Nb3S4 (10-10)/AgGaS2 (101)
functional: r2SCAN+rVV10
remark: this method failed a lab check: work of separation
work of separation (WoS): 1.10 J/m2